According to PBE+D3(BJ), tetragonal barium dioxide has an effective mass of electrons of 0.55 m0.
At the DFT (LDA) level, Y2InCu3O6 (C2/m) shows an effective mass of electrons of 0.76 m0.
At the DFT-r2SCAN level, Na2HgS2 (I4/mmm) shows an effective mass of electrons of 0.38 m0.
According to DFT (LDA), beta-cristobalite silicon dioxide (I-42d) (+2% biaxial strain in the (001) plane, other dimensions held) has an effective mass of electrons of 0.56 m0. Experiment gives SiO2 (amorphous) an electron mass of 0.5 m_e (film, tunnelling effective mass, thermally grown thin oxide, Fowler-Nordheim tunnelling).
At the DFT-r2SCAN level, K2NiF4-type caesium tetrachlorocadmate shows an effective mass of electrons of 0.51 m0.
At the PBE+D3 level, greenockite (cadmium(II) sulfide) (at 1.5 GPa) shows an effective mass of electrons of 0.13 m0. Measurements on CdS (hexagonal, P63mc) at ambient pressure find an electron mass of 0.21 m_e.
At the GLLB-SC level, wurtzite BP (P63mc) shows an effective mass of electrons of 0.35 m0. Experimentally, BP (zincblende, F-43m) has an electron mass of 0.67 m_e (300 K).
At the DFT-PBEsol level, ZnO (F-43m) (+2% biaxial strain in the (001) plane) shows an effective mass of electrons of 0.12 m0. In the lab, unstrained ZnO (wurtzite, P63mc) shows an electron mass of 0.28 m_e (isotropic).